Ag2TaNbO6 [No. 146]
functional: MACE-MPA-0 (machine-learned potential)
average volume per atom: 13 Å³ per atom

α-W
functional: SevenNet-l3i5 (machine-learned potential)
modulus of rigidity (Hill average): 90.49 GPa
E_VRH: 248.2 GPa
C11: 455.5 GPa
C12: 254.6 GPa
C44: 84.38 GPa
Poisson's ratio νH in the Hill approximation: 0.371
experiment: shear modulus 160 GPa (298 K, annealed), Young's modulus 411 GPa (bcc), C11 501 GPa (bcc), C12 205.8 GPa (single crystal, 293 K, ultrasonic), C44 161 GPa (cubic, single crystal, 298 K, adiabatic), Poisson's ratio 0.28 (bcc)

AlGaPAs [Pm]
functional: PBEsol
lattice parameter a: 5.553 Å
unit-cell parameter b: 3.933 Å
lattice parameter c: 7.868 Å
density ρ: 3.916 g/cc
avg. NN distance rNN: 2.383 Å
angle β between the conventional lattice vectors a and c: 90.00 deg

Ba3HfTi2O9 [No. 38]
functional: PBE
formation energy per atom: -3.2 eV per atom

Mg3Zn5S8 [No. 6], -1% biaxial strain in the (100) plane
functional: r²SCAN
reciprocal of the direction-averaged inverse hole effective mass: 0.562 m₀
strain energy Es: 1.621 meV/atom
direction-averaged in-plane stress σip (positive for tension): -1.195 GPa

W2MoO9 [No. 65], -1.5% biaxial strain in the (001) plane
functional: PET-OMat-S (machine-learned potential)
average volume per atom: 15 Å³ per atom

CdSbS2Br [No. 12]
functional: HSE06@PBE
calculated Eg: 2.3 eV

RhAg3Sn4 [No. 10]
functional: PBEsol
average volume per atom: 21 Å³ per atom

LiAlGe [No. 216]
functional: PBEsol
remark: without LO-TO splitting
highest Γ-point phonon frequency: 340 cm^-1

hexagonal Na3Sb [No. 194], -1.5% biaxial strain in the (0001) plane
functional: PBE+D3(BJ)
calculated minimum vertical band gap: 0.601 eV
experiment: Na3Sb (hexagonal, Na3As type, P63/mmc): band gap 1.1 eV (n-type)

Mg3CdO4 [No. 221], -1% biaxial strain in the (001) plane
functional: PBEsol
wavenumber of the lowest-lying optical phonon at the Brillouin zone centre (negative if imaginary): 128.3 cm^-1
mean electronic dielectric constant ε∞: 3.926
long-wavelength refractive index n∞ averaged over polarisation directions: 1.982
double refraction (ne − no): 0.008

NbMoSe3Te [No. 156]
functional: rev-vdW-DF2
average volume per atom: 22 Å³ per atom